DFT results

Q: What does transition-state theory on optB88-vdW//r2SCAN+rVV10 give for the reaction O-H* + GeCl4 → O-GeCl3* + HCl on amorphous SiO2 with 4.1 OH per nm² (1.45 nm² cell, gas at 10 Pa) (remark: r2SCAN+rVV10 missed its lab check on sticking probabilities; a higher saddle may lie on the way; one patch of a glass that a learned potential made; the adsorbed and transition states count from slightly different forms of the surface; the slab has a lower form)?
A: The Arrhenius E_a of the reaction from the adsorbed state at 250 °C is 1.05 eV and the log10 of the rate constant from the adsorbed state in s⁻¹ at 250 °C is 1.4.